First-principles data

With PBEsol on HSE06 geometries, we obtain for N on O's site with added H (charge 0; 2.4 Å into the amorphous In3GaZn2O8 from the interface; nearest its centre are H at 0.5 Å, N at 0.5 Å and Zn at 2.1 Å) in a stack of non-crystalline HfO2 layer over a non-crystalline In3GaZn2O8 underlayer (remark: atoms' shifts narrowly missed their lab check; one small model of the interface; a lower structure may be missing) a defect-induced Zn 2p core-level binding-energy shift without final-state effects, for an individual atom 2.1 Å from the defect centre of 0.33 eV, an initial-state In 3d BE shift due to the defect for the atom with the lower of 2 distinct values 2.3 Å from its center of -0.08 eV, an initial-state In 3d BE shift due to the defect for the atom with the higher of 2 distinct values 2.3 Å from its center of 0.09 eV, a defect-induced O 1s core-level binding-energy shift without final-state effects, for an individual atom 2.8 Å from the defect centre of 0.01 eV, a defect-induced In 3d core-level binding-energy shift without final-state effects, for an individual atom 2.8 Å from the defect centre of 0.29 eV and a defect-induced O 1s BE shift without final-state effects (mean of 2 atoms 2.9 Å from the defect center, lower signed value of the 2 site types there) of -0.07 eV.

With PBEsol on HSE06 geometries, we obtain for an O vacancy with added 2 H (charge +4; 1.2 Å into the amorphous InGaZn4O7 from the interface; nearest its centre are O at 1.4 Å, H at 1.7 Å and Zn at 2.0 Å) in a stack of amorphous HfO2 on amorphous InGaZn4O7 (remark: atoms' shifts narrowly missed their lab check; one small model of the interface; includes a wider rearrangement of the stack; the passivant doesn't stay bonded at the defect) a defect-induced Zn 2p core-level binding-energy shift without final-state effects, for an individual atom 2.8 Å from the defect centre of 0.59 eV, a defect-induced O 1s core-level binding-energy shift without final-state effects, for an individual atom 2.9 Å from the defect centre of 1.00 eV, a defect-induced Ga 2p core-level binding-energy shift without final-state effects, for an individual atom 3.0 Å from the defect centre of 0.60 eV, a defect-induced Zn 2p core-level binding-energy shift without final-state effects, for an individual atom 3.2 Å from the defect centre of 0.65 eV, an initial-state O 1s BE shift due to the defect for the atom with the lower of 2 distinct values 3.3 Å from its center of 0.39 eV and an initial-state O 1s BE shift due to the defect for the atom with the higher of 2 distinct values 3.3 Å from its center of 0.69 eV.

With PBEsol on HSE06 geometries, we obtain for an O vacancy with 2 N in place of 2 O beside it (charge 0; 1.3 Å into the amorphous Al2O3 from the interface; nearest its centre are Al at 1.3 Å, N at 1.3 Å and N at 1.8 Å) in a stack of non-crystalline Al2O3 layer over a non-crystalline InGaZn4O7 underlayer (remark: atoms' shifts narrowly missed their lab check; one small model of the interface; includes a wider rearrangement of the stack; atoms move off their sites) a defect-induced Zn 2p core-level binding-energy shift without final-state effects, for an individual atom 2.8 Å from the defect centre of 0.50 eV, an initial-state Al 2p BE shift due to the defect for the atom with the lower of 2 distinct values 2.8 Å from its center of -0.72 eV, an initial-state Al 2p BE shift due to the defect for the atom with the higher of 2 distinct values 2.8 Å from its center of 0.26 eV, a defect-induced initial-state O 1s binding-energy shift for one atom 2.9 Å from the defect center (3rd highest value among 3 site types at that distance) of -0.78 eV, an initial-state O 1s BE shift due to the defect for the atom with the 2nd highest of 3 distinct values 2.9 Å from its center of -0.13 eV and an initial-state contribution to the defect-induced O 1s binding-energy shift ΔEB of an individual atom 2.9 Å from the defect center (algebraically largest of 3 distinct shifts at that distance) of 0.02 eV.

Calculations on a Ga vacancy with added 2 H (charge +1; 2.0 Å into the amorphous InGaZnO4 from the interface; nearest its centre are H at 1.4 Å, O at 1.5 Å and O at 1.6 Å) in a stack of non-crystalline Al2O3 layer over a non-crystalline InGaZnO4 underlayer with PBEsol on HSE06 geometries (remark: atoms' shifts narrowly missed their lab check; one small model of the interface; includes a wider rearrangement of the stack; a lower structure may be missing) yield a defect-induced Zn 2p core-level binding-energy shift without final-state effects, for an individual atom 4.3 Å from the defect centre of 0.34 eV and a defect-induced Ga 2p core-level binding-energy shift without final-state effects, for an individual atom 4.7 Å from the defect centre of 0.35 eV.